WC gives Sc2SbTe (R-3m, no. 166) a DOS within ~0.2 eV of E_F of 0.540 states/eV per atom and a Fermi-surface average of v_F of 4.680 10⁵ m/s.
HSEsol gives HfCo4Ge3 (I4/mmm, no. 139) (remark: doubtful: it relaxed to a cell whose proportions differ from the given one's by over 8%) a DOS within ~0.2 eV of E_F of 0.200 states/eV per atom, a spin polarisation near the Fermi level of 67.97 %, an elastic constant C11 of 224.3 GPa, an elastic constant C12 of 188.7 GPa, an elastic constant C13 of 139.4 GPa and an elastic constant C33 of 272.6 GPa.
LDA gives VPtAl (P63/mmc, no. 194) (lattice fixed to that of MnPtAl) a DOS within ~0.2 eV of E_F of 1.243 states/eV per atom and a maximum local spin moment of 0.000 μB.
LDA+SOC gives Hf (Im-3m, no. 229) a DOS within ~0.2 eV of E_F of 1.678 states/eV per atom and a Fermi-surface average of v_F of 4.130 10⁵ m/s.
BEEF-vdW gives Ta3Cr2 (I4/mmm, no. 139) (+2.4% biaxial strain parallel to (001)) a DOS within ~0.2 eV of E_F of 1.191 states/eV per atom, a strain energy E_s of 17.76 meV atom⁻¹ and an average in-plane stress (tensile positive) of 7.542 GPa.
rev-vdW-DF2 gives Nb3In (Pm-3n) (+2% biaxial strain in the (001) plane) a DOS within ~0.2 eV of E_F of 1.560 states/eV per atom.
HISS predicts that MoCu (R-3m) has a DOS within ~0.2 eV of E_F of 0.560 states/eV per atom and a Fermi-surface average of v_F of 7.662 10⁵ m/s.
AM05 predicts that CaAuAl4Ge2 (R-3m) has a DOS within ~0.2 eV of E_F of 0.168 states/eV per atom.
GGA-PBEsol predicts that PdTa2Ge2 (C2/m, no. 12) has a DOS within ~0.2 eV of E_F of 0.243 states/eV per atom.
LDA+SOC gives MnAu3 (Pm-3m, no. 221) (remark: not the ground state) a DOS within ~0.2 eV of E_F of 0.737 states/eV per atom, a maximum local spin moment of 3.948 μB and a maximum magnitude of the site-projected orbital moment of 0.026 μB.
GGA-PBEsol predicts that HfV2In (P4/mmm, no. 123) (lattice fixed to that of HfZr2In) has a DOS within ~0.2 eV of E_F of 1.468 states/eV per atom, a spin polarisation near the Fermi level of -4.80 %, a Voigt–Reuss–Hill shear modulus of 22.08 GPa, an isotropic Young's modulus in the Voigt–Reuss–Hill (VRH) scheme of 51.04 GPa, an elastic constant C11 of 35.91 GPa and an elastic constant C12 of 7.94 GPa.
LDA gives Ti4AlSn (P-6m2, no. 187) a DOS within ~0.2 eV of E_F of 1.034 states/eV per atom.
SCAN gives Cs3ReH6 (Fm-3m) a DOS within ~0.2 eV of E_F of 0.634 states/eV per atom, a spin polarisation near the Fermi level of -100 % and a maximum local spin moment of 1.898 μB.
r²SCAN predicts that Nb3VMoC5 (Cm) has a DOS within ~0.2 eV of E_F of 0.449 states/eV per atom.
WC gives Sc5SnS4 (I4/m, no. 87) a DOS within ~0.2 eV of E_F of 0.467 states/eV per atom.
vdW-DF-cx predicts that Mg5Y (P4/mmm, no. 123) has a DOS within ~0.2 eV of E_F of 0.561 states/eV per atom.